Computed values

1. single Li impurity atom in densified SiO2 glass, charge state 0, averaged over the lowest-energy site in each cell: r2SCAN+rVV10 on r2SCAN geometries (remark: not checked against measurements; the glass is a bond-switching model; charge or spin leaves the guest in some cells) solution energy relative to bulk Li 0.11 eV, E_sol vs. isolated Li atom -1.51 eV
2. sp²-bonded a-BN with one extra Ca atom, net charge +2, Fermi energy at midgap, cell average over ground-state sites: r2SCAN+rVV10 on r2SCAN geometries (remark: not checked against measurements; the glass is a bond-switching model; the glass settled further in some cells) solution energy relative to bulk Ca -1.87 eV, E_sol vs. isolated Ca atom -4.11 eV